First-principles data

DFT-r2SCAN gives strontium superoxide (space group I4/mcm) a cell volume per atom of 15 A^3/atom.